Computed values

Task: estimate the r2SCAN+SOC result for Ga substituting for Zn (site 1 of 2) in MgCdZn4O6 (space group P3) (1 in 12) (remark: doubtful: it includes the strain energy of another functional's geometry).
Answer: substitution energy -0.3 eV

Task: estimate the DFT-r2SCAN result for L21 AlCo2Mn.
Answer: density of states within about 0.4 eV of the Fermi level 0.740 states/eV per atom, spin polarisation near the Fermi level 24.56 % and largest spin moment on one atom 2.919 μB

Task: estimate the r2SCAN+SOC result for the (110) surface of cubic WVNbTa (space group F-43m) (d_slab = 6.7 Å).
Answer: density of states within about 0.2 eV of the Fermi level 1.259 states/eV per atom

Task: estimate the rev-vdW-DF2 result for a Bi-on-Se substitution in trigonal TiHf2S4Se2 (space group P-3m1) (site fraction 1/8).
Answer: substitution energy 2.3 eV

Task: estimate the optB86b-vdW result for monoclinic Co3Ca2O8 (space group C2/m).
Answer: density of states within about 0.4 eV of the Fermi level 0.535 states/eV per atom, spin polarisation near the Fermi level -60.10 % and largest spin moment on one atom 0.717 μB

Q: What does r2SCAN+D3(BJ) give for monoclinic TaGa8Te7 (space group Pm) (middle pair)?
A: The density of states within about 0.4 eV of the Fermi level is 0.286 states/eV per atom and the interaction energy of the pair (negative for attraction) is -0.961 eV.

Q: What does optB88-vdW give for triclinic SnWTa2S8 (space group P1)?
A: The density of states within about 0.4 eV of the Fermi level is 0.379 states/eV per atom.

Task: estimate the vdW-DF result for the (100) surface of tetragonal Ir2TiScLa (space group I-4m2) (d_slab = 6.4 Å).
Answer: work function 2.9 eV

Q: What does DFT-HSE06 give for a Ni-on-Al substitution in α-AlTi3C2 (site fraction 1/8)?
A: The density of states within about 0.4 eV of the Fermi level is 0.280 states/eV per atom.

Task: estimate the v2-sregTM result for a (001) film of MnAsSe (thickness: approx. 8 Å, indexing: ordered cell) (remark: doubtful).
Answer: density of states within about 0.2 eV of the Fermi level 0.386 states/eV per atom, spin polarisation near the Fermi level -23.46 % and largest spin moment on one atom 2.797 μB

Task: estimate the DFT-r2SCAN result for cubic Ta4ZrHf (space group F-43m).
Answer: lattice constant a 7.833 Å

Task: estimate the DFT-r2SCAN result for Cd substituting for Mn (next to 4 Mn and 4 Si) in Mn3Si (space group Fm-3m) (1 in 24) (remark: doubtful: the run may have ended in a false, metastable or unconverged electronic or spin state).
Answer: density of states within about 0.4 eV of the Fermi level 0.623 states/eV per atom, spin polarisation near the Fermi level -6.04 %, net spin moment of the cell 47.37 μB and largest spin moment on one atom 3.125 μB

Task: estimate the DFT-PBEsol result for the (111) surface of Rb2ZrBr6 (space group Fm-3m) (6.1 Å film).
Answer: surface energy 0.1 J/m²

Q: What does DFT-PBEsol give for the (010) surface of monoclinic V3S4 (space group C2/m) (d_slab = 6.4 Å) (remark: not the ground state; doubtful: this method may have relaxed the cell to another structure than the given one)?
A: The surface energy is 1.1 J/m².

Task: estimate the r2SCAN+rVV10 result for tetragonal MoTi2N3 (space group P4/mmm) (remark: doubtful: it includes the strain energy of another functional's geometry).
Answer: energy of mixing from MoN and TiN in the Pm-3m structure -23.24 meV/atom

Q: What does DFT-r2SCAN give for a (111) film of Al2Ti6C (thickness ≈ 14 Å, indices referred to the ordered cell, Ga substituted for the outermost Al)?
A: The density of states within about 0.2 eV of the Fermi level is 0.838 states/eV per atom, the spin polarisation near the Fermi level is -30.57 % and the largest spin moment on one atom is 0.687 μB.

Task: estimate the HISS result for Ti3Mo2Ni (space group P4/mmm).
Answer: density of states within about 0.4 eV of the Fermi level 0.848 states/eV per atom

Task: estimate the DFT-PBEsol result for a Fe-on-Pt substitution in trigonal Cu9NiPt2 (space group P-3m1) (site fraction 1/6).
Answer: substitution energy 1.3 eV

Q: What does DFT-r2SCAN give for the (110) surface of tetragonal Pt2HfMgSb2 (space group I-42d) (d_slab = 4.5 Å)?
A: The electron affinity is 3.9 eV.

Q: What does DFT-PBEsol give for the (100) surface of tetragonal CuPd2Zr (space group I4/mmm) (d_slab = 7.9 Å)?
A: The density of states within about 0.2 eV of the Fermi level is 0.888 states/eV per atom.

Task: estimate the DFT-HSE06 result for a neutral In-on-Ag antisite (10-fold site) in trigonal In4Ag2Au3 (space group P3m1) (36-atom supercell, referenced to the pure elements) (remark: doubtful: it includes the strain energy of another functional's geometry).
Answer: formation energy -0.7 eV

Q: What does DFT-r2SCAN give for a neutral Ga-on-I antisite (next to 2 Ga, 3 K and 1 Na) in monoclinic GaNaK2I4 (space group P2/m) (32-site supercell)?
A: The net spin moment of the cell is 2 μB and the largest spin moment on one atom is 0.411 μB.

Q: What does DFT-PBEsol give for the (10-10) surface of rhombohedral CsIBr2 (space group R-3m) (d_slab = 11.1 Å)?
A: The electron affinity is 4.0 eV.

Q: What does SevenNet-0+D3(BJ) (machine-learned potential) give for rhombohedral Bi2CaS4 (space group R-3m) (remark: without LO-TO splitting)?
A: The highest zone-center phonon frequency is 267 cm⁻¹.

Task: estimate the DFT (LDA) result for a sheet of rhombohedral SiP (space group R-3m) (2-layer).
Answer: electron affinity 4.5 eV

Task: estimate the SevenNet-0 (machine-learned potential) result for monoclinic AlCoLa (space group C2/m).
Answer: volume 20 Å³ per atom

Q: What does DFT (LDA) give for a neutral In vacancy defect in tetragonal In4Ag3Ba (space group P4/mmm) (32-atom supercell, referenced to the pure elements) (remark: doubtful: it includes the strain energy of another functional's geometry)?
A: The formation energy is 1.6 eV.

Q: What does DFT (LDA) give for monoclinic Zn4SeTe3 (space group Cm)?
A: The calculated band gap is 0.7 eV.

Task: estimate the DFT-HSE06 result for an Y-on-Sn substitution in hexagonal SnTi2 (space group P6_3/mmc) (site fraction 1/12) (remark: doubtful: the average over energy may be far from the value at the Fermi level itself, and can even change the other way).
Answer: density of states within about 0.4 eV of the Fermi level 0.506 states/eV per atom

Q: What does HISS give for the (101) surface of tetragonal K3OBr (space group P4/mbm) (d_slab = 10.6 Å)?
A: The electron affinity is 0.7 eV.

Task: estimate the PET-MAD-S 1.6 (machine-learned potential) result for a neutral Al-on-Mo antisite (next to 12 Al) in Mo2RuAl5 (space group P4/mmm) (32-atom cell, from the pure elements).
Answer: formation energy 1.2 eV

Task: estimate the HSE06+D3 result for a sheet of triclinic HgHI (space group P1) (2-layer).
Answer: height between the outermost atoms 20.56 Å and mean spacing of the layers 11.49 Å